Calculated properties

(11-20) ordered Mg0.25Cd0.75S0.25Te0.75 surface [P3m1], 11.1 Å film by optB86b-vdW -> electron affinity (EA) 4.0 eV
(100) Ba2ThS6 surface [P4_2/nmc], 8.2 Å film by r2SCAN+SOC -> electron affinity (EA) 3.4 eV
(001) BaMgO2 surface [Pnma], 18.0 Å film by GGA-PBEsol -> electron affinity (EA) 2.0 eV
(110) PbSn2SSe2 surface [I4/mmm], 14.8 Å film by HSE -> electron affinity (EA) 3.6 eV
CdHgZnSe3 [Cm], (010) surface, 10.5 Å film by HISS -> electron affinity (EA) 4.2 eV
WC-type HfS [P-6m2], (11-20) surface, 6.7 Å film by TASK -> electron affinity (EA) 2.6 eV
(100) AlB2N2P surface [I-4m2], 5.9 Å film by GGA-PBEsol (remark: doubtful: the cells may differ in a second way, such as a distortion that only some of them made, so their differences needn't come from the stated change) -> electron affinity (EA) 4.0 eV
(11-20) Zn2In2O5 surface [R3m], 3.4 Å film by N12 -> electron affinity (EA) 4.4 eV
RbNbCl6 [R-3], (11-20) surface, 14.1 Å film by DFT-LDA -> electron affinity (EA) 5.5 eV
(001) GdBiO4 surface [P2_1/c], 7.7 Å film by GGA-PBEsol -> electron affinity (EA) 5.4 eV
AlSCl [P3m1], sheet, 2 layers by SG4 (remark: doubtful) -> electron affinity (EA) 5.6 eV
TlHF2, (100) film, about 9 Å thick (on the ordered crystal's own axes), with Cl for the outermost F by r²SCAN -> electron affinity (EA) 4.4 eV
(10-10) BaPdO3 surface [P6_3mc], 14.7 Å film by GGA-PBEsol -> electron affinity (EA) 2.4 eV
(100) ScZrTaO6 surface [P4_2nm], 7.2 Å film by HISS+SOC -> electron affinity (EA) 3.6 eV
(001) rocksalt PbPo surface, 6.6 Å film by HSE -> electron affinity (EA) 3.3 eV
SnBr2 [P-3m1], sheet, 4 layers by MS-PBEl -> electron affinity (EA) 4.0 eV
InGa5N6 [C2], (100) surface, 14.6 Å film by GGA-PBEsol -> electron affinity (EA) 4.7 eV
BaZnOS [Pca21], (100) surface, 12.5 Å film by r²SCAN -> electron affinity (EA) 2.0 eV
ordered SnS0.25Se1.75, 2D sheet by r²SCAN (remark: doubtful) -> electron affinity (EA) 5.2 eV
LaH2Cl [R-3m], 2D sheet, 2 layers by HSE06+D3 -> electron affinity (EA) 3.4 eV
(010) Cs2In2As2O surface [C2/m], 10.8 Å film by rVV10 -> electron affinity (EA) 3.2 eV
RhGaSe3, neutral missing Rh atom in a sheet, 20-atom cell by SCAN -> electron affinity (EA) 5.6 eV
RbBrF2 [R-3m], (11-20) surface, 6.8 Å film by N12 -> electron affinity (EA) 2.7 eV
(001) RbSrCl3 surface [Pnma], 15.2 Å film by HISS -> electron affinity (EA) 1.6 eV
(11-20) RaPbTeO6 surface [P312], 11.0 Å film by HSE -> electron affinity (EA) 4.8 eV
UB2O6 [C2], 2D sheet, 2 layers by r2SCAN+D3(BJ) -> electron affinity (EA) 5.4 eV
(110) Rb2PdF3Br surface [Amm2], 7.2 Å film by GGA-PBEsol (remark: doubtful: the cells may differ in a second way, such as a distortion that only some of them made, so their differences needn't come from the stated change) -> electron affinity (EA) 3.3 eV
(100) SrCuNiF6 surface [C2], 8.1 Å film by HISS -> electron affinity (EA) 3.8 eV
(11-20) CuGaTe2 surface [P3m1], 8.5 Å film by HSE (remark: doubtful: this k-mesh is coarse for a metal) -> electron affinity (EA) 3.9 eV
Ga2Te5 [I4/m], (101) surface, 20.6 Å film by rMGGAC -> electron affinity (EA) 4.0 eV
PdSeO3, neutral missing Se atom in a sheet, 40-atom cell by AM05 (remark: doubtful) -> electron affinity (EA) 5.0 eV
In5PAs2Sb2 [I-4m2], (100) surface, 8.8 Å film by r²SCAN -> electron affinity (EA) 3.9 eV